Formula & Space group & Functional & Result \\
\hline
ScSn2SbS6 & P1 & rev-vdW-DF2 & formation energy -0.82 eV/atom \\
VGd2O5 & Cm & r2SCAN+U & density 7.55 g/cm³; energy above competing phases 316 meV/atom \\
AuKSe2 & P4/mbm & r2SCAN+rVV10 & shear modulus 14 GPa; Young's modulus 36 GPa \\
WB6 & Pmmm & DFT-r2SCAN & calculated band gap 0.00 eV \\